With PBEsol, we obtain for Be17Hf2 [No. 166] a density of states within about 0.4 eV of the Fermi energy of 0.158 states/eV per atom.

With AM05, we obtain for a Ta-on-Y substitution (Ta_Y) in PTeY2 [No. 194] (substitution level 1/16) a density of states within about 0.4 eV of the Fermi energy of 0.375 states/eV per atom.

With MS-PBEl, we obtain for B4MoNbW2 [No. 38] (remark: doubtful: the average over energy may be far from the value at the Fermi level itself, and can even change the other way) a density of states within about 0.4 eV of the Fermi energy of 0.370 states/eV per atom.

Calculations on a neutral vacant Sr site (Va_Sr) (8-fold site) in AlMg3Sr4 [No. 123] (32-site supercell) with HSE12 yield a density of states within about 0.4 eV of the Fermi energy of 0.646 states/eV per atom.

With PBEsol, we obtain for a neutral Ge-on-Sn antisite (site 1 of 4) in Sn2Ge3 [Cm] (30-atom cell) a density of states within about 0.4 eV of the Fermi energy of 0.080 states/eV per atom.

With r²SCAN+D4+SOC, we obtain for an Au-on-Ag substitution (Au_Ag) in Ag2InZn [No. 139] (substitution level 1/16) a density of states within about 0.4 eV of the Fermi energy of 0.276 states/eV per atom.

With r2SCAN, we obtain for a neutral vacant Ta site (Va_Ta) in C3Nb2TaW [No. 160] (28-site supercell) a density of states within about 0.4 eV of the Fermi energy of 0.409 states/eV per atom.

Calculations on Ti5Ge3N [P63/mcm] with PBEsol yield a density of states within about 0.4 eV of the Fermi energy of 0.579 states/eV per atom.

With optB88-vdW, we obtain for a neutral vacant W site (Va_W) (site 1 of 3) in Mo2TaW5 [No. 55] (32-site supercell) a density of states within about 0.4 eV of the Fermi energy of 0.573 states/eV per atom.

With r2SCAN, we obtain for Co substituting for Ni in Mg2PdNi [P4/mmm] (25% Co) a density of states within about 0.4 eV of the Fermi energy of 0.393 states/eV per atom, a degree of spin polarisation around EF of -4.44 %, a total spin moment ms of the cell of 0.458 μB and a largest single-site spin moment (m_max) of 1.524 μB.

Calculations on La4PdSn3 [No. 25] with rev-vdW-DF2 yield a density of states within about 0.4 eV of the Fermi energy of 0.892 states/eV per atom.

With PBEsol, we obtain for Hf substituting for Ti in NiAs-type TiSe [P63/mmc] (1 in 18) a density of states within about 0.4 eV of the Fermi energy of 0.596 states/eV per atom.

Calculations on Al5Cu3Ni2 [No. 8] with PBEsol yield a density of states within about 0.4 eV of the Fermi energy of 0.293 states/eV per atom.

With PBEsol, we obtain for a Mn-on-Ta substitution (Mn_Ta) in PtTaZn2 [No. 99] (substitution level 1/8) a density of states within about 0.4 eV of the Fermi energy of 0.374 states/eV per atom, a degree of spin polarisation around EF of 0.10 %, a total spin moment ms of the cell of 1.697 μB and a largest single-site spin moment (m_max) of 2.309 μB.

Calculations on Mg substituting for Zn (next to 7 Cu, 1 Pt and 6 Zn) in PtCu2Zn3 [P-3m1] (1 in 18) with r2SCAN (remark: doubtful) yield a density of states within about 0.4 eV of the Fermi energy of 0.274 states/eV per atom.

Calculations on Ir substituting for Co (12-fold site) in Co2Al5 [P63/mmc] (1 in 8) with HSE06 yield a density of states within about 0.4 eV of the Fermi energy of 0.145 states/eV per atom.

With r2SCAN, we obtain for a Cl-on-O substitution (Cl_O) in BaO6Ru2 [No. 162] (doped with 5.56% chlorine) (remark: doubtful: the average over energy may be far from the value at the Fermi level itself, and can even change the other way) a density of states within about 0.4 eV of the Fermi energy of 0.569 states/eV per atom.

With r2SCAN, we obtain for a Sb-on-Cr substitution (Sb_Cr) in chromium nitride [No. 139] (substitution level 1/16) a density of states within about 0.4 eV of the Fermi energy of 0.194 states/eV per atom, a degree of spin polarisation around EF of -10.65 %, a total spin moment ms of the cell of 2.449 μB and a largest single-site spin moment (m_max) of 2.596 μB.

With HISS, we obtain for FeGeSc2Si [No. 44] a density of states within about 0.4 eV of the Fermi energy of 0.236 states/eV per atom.

Calculations on a Zn-on-Co substitution (Zn_Co) (6-fold site) in μ-Co7Ta6 (substitution level 1/28) with r2SCAN yield a density of states within about 0.4 eV of the Fermi energy of 1.051 states/eV per atom.

Calculations on Mg3CuO4 [Pm-3m] with r²SCAN+D3(BJ) yield a density of states within about 0.4 eV of the Fermi energy of 0.167 states/eV per atom.

Calculations on a Bi-on-Sn substitution (Bi_Sn) in CaNi4Sn2 [No. 140] (substitution level 1/8) with AM05 yield a density of states within about 0.4 eV of the Fermi energy of 0.700 states/eV per atom.

With LDA, we obtain for C4HfNbV2 [No. 160] a density of states within about 0.4 eV of the Fermi energy of 0.421 states/eV per atom.

Calculations on a neutral vacant Sr site (Va_Sr) (9-fold site) in Ge2SbSr5 [No. 69] (32-site supercell) with SCAN+rVV10 yield a density of states within about 0.4 eV of the Fermi energy of 0.316 states/eV per atom.

Calculations on a neutral Si antisite on the Sn site (Si_Sn) (next to 2 C) in C6GeSi5Sn2 [No. 1] (28-site supercell) with HSE06 yield a density of states within about 0.4 eV of the Fermi energy of 0.089 states/eV per atom.

Calculations on a Mg-on-Zn substitution (Mg_Zn) in N3ZnZr4 [No. 194] (substitution level 1/6) with BEEF-vdW yield a density of states within about 0.4 eV of the Fermi energy of 0.438 states/eV per atom.

Calculations on a Pb-on-Ga substitution (Pb_Ga) in Cr6GaGe [No. 200] (substitution level 1/4) with optB86b-vdW yield a density of states within about 0.4 eV of the Fermi energy of 0.776 states/eV per atom.

With PBEsol, we obtain for Sb substituting for Sn (site 2 of 3) in CaPd6Sn6 [C2/m] (1 in 12) a density of states within about 0.4 eV of the Fermi energy of 0.415 states/eV per atom.

Calculations on a neutral Ni vacancy (site 1 of 4) in Ni7Ge4 [P-6m2] (33-atom cell) with PBEsol yield a density of states within about 0.4 eV of the Fermi energy of 0.546 states/eV per atom.

With r2SCAN, we obtain for BaGa [No. 139] a density of states within about 0.4 eV of the Fermi energy of 0.703 states/eV per atom.

Calculations on Se substituting for Br (site 1 of 2) in Rb2WClBr5 [I4mm] (1 in 20) with HISS yield a density of states within about 0.4 eV of the Fermi energy of 0.127 states/eV per atom.

Calculations on a Pb-on-Al substitution (Pb_Al) (site 3 of 3) in Al5Ni4Ru [No. 123] (substitution level 1/20) with r2SCAN yield a density of states within about 0.4 eV of the Fermi energy of 0.433 states/eV per atom.